DFT results

Compound & Space group & Case & Functional & Remark & Result \\
\hline
NbNiB$_2$ & Pnma & conduction-band electrons & r²SCAN + spin-orbit coupling & The undoped crystal's own electrons and holes change the coefficient by 10 μV/K or more up to 10²¹ per cm³ at 300 K, up to 10²¹ at 600 K and up to 10²¹ at 900 K, and the second set's often at heavier doping and lower temperature too. Those values hang on the overlap, and on giving electrons and holes the same relaxation time. r2SCAN can close a real gap & Seebeck coefficient at 600 K (doping 1e+18 per cm³) -3 μV/K; Seebeck coefficient at 600 K (doping 1e+19 per cm³) -3 μV/K; Seebeck coefficient at 600 K (doping 1e+20 per cm³) -4 μV/K; Seebeck coefficient at 600 K (doping 1e+21 per cm³) -8 μV/K \\
Ba$_5$Bi$_2$O$_{10}$ & Cc & conduction-band electrons & r²SCAN + spin-orbit coupling & - & Seebeck coefficient at 600 K (doping 1e+18 per cm³) -533 μV/K; Seebeck coefficient at 600 K (doping 1e+19 per cm³) -336 μV/K; Seebeck coefficient at 600 K (doping 1e+20 per cm³) -154 μV/K; Seebeck coefficient at 600 K (doping 1e+21 per cm³) -21 μV/K \\
WMo2Te4Se2 & P3m1 & holes & r²SCAN + spin-orbit coupling & The undoped crystal's own electrons and holes change the coefficient by 10 μV/K or more up to 10¹⁹ per cm³ at 600 K and up to 10²⁰ at 900 K, and the second set's often at heavier doping and lower temperature too. Those values, of which some even have their sign reversed, hang on the gap, and on giving electrons and holes the same relaxation time. r2SCAN usually makes a gap too narrow. HSE06 gives these bands a gap of 0.71 eV & Seebeck coefficient at 600 K (doping 1e+18 per cm³) 9 μV/K \\
8H-ZnS & P6$_3$mc & conduction-band electrons & r²SCAN + spin-orbit coupling & - & Seebeck coefficient at 600 K (doping 1e+20 per cm³) -60 μV/K \\
Ba$_2$TiSnO$_6$ & Fm-3m & conduction-band electrons & HSE06 + spin-orbit coupling & - & Seebeck coefficient at 600 K (doping 1e+21 per cm³) -168 μV/K \\
AlPSe4 & P-42c & electrons & r²SCAN + spin-orbit coupling & - & Seebeck coefficient at 600 K (doping 1e+21 per cm³) -46 μV/K \\
Al4SiC4 & P63mc & electrons & HSE06 + spin-orbit coupling & - & Seebeck coefficient at 600 K (doping 1e+18 per cm³) -551 μV/K; Seebeck coefficient at 600 K (doping 1e+19 per cm³) -354 μV/K; Seebeck coefficient at 600 K (doping 1e+20 per cm³) -171 μV/K; Seebeck coefficient at 600 K (doping 1e+21 per cm³) -49 μV/K \\
BC8 Si & - & p-type carriers & HSE06 + spin-orbit coupling & - & Seebeck coefficient at 600 K (doping 1e+18 per cm³) 7 μV/K; Seebeck coefficient at 600 K (doping 1e+19 per cm³) 28 μV/K; Seebeck coefficient at 600 K (doping 1e+20 per cm³) 130 μV/K; Seebeck coefficient at 600 K (doping 1e+21 per cm³) 53 μV/K \\
HfGeTe & P4/nmm & holes & HSE06 + spin-orbit coupling & - & Seebeck coefficient at 600 K (doping 1e+18 per cm³) -4 μV/K; Seebeck coefficient at 600 K (doping 1e+19 per cm³) -4 μV/K; Seebeck coefficient at 600 K (doping 1e+20 per cm³) -4 μV/K \\
Mg$_2$Pb & Fm-3m & p-type carriers & HSE06 + spin-orbit coupling & - & Seebeck coefficient at 600 K (doping 1e+20 per cm³) -29 μV/K \\
Bi$_4$GeSe$_7$ & P-3m1 & p-type carriers & r²SCAN + spin-orbit coupling & The undoped crystal's own electrons and holes change the coefficient by 10 μV/K or more up to 10¹⁸ per cm³ at 300 K, up to 10¹⁹ at 600 K and up to 10²⁰ at 900 K, and the second set's often at heavier doping and lower temperature too. Those values, of which some even have their sign reversed, hang on the gap, and on giving electrons and holes the same relaxation time. r2SCAN usually makes a gap too narrow. HSE06 gives these bands a gap of 0.23 eV & Seebeck coefficient at 600 K (doping 1e+18 per cm³) -11 μV/K \\
MoAl$_5$ & P6$_3$22 & conduction-band electrons & HSE06 + spin-orbit coupling & - & Seebeck coefficient at 600 K (doping 1e+18 per cm³) 5 μV/K; Seebeck coefficient at 600 K (doping 1e+19 per cm³) 5 μV/K; Seebeck coefficient at 600 K (doping 1e+20 per cm³) 5 μV/K \\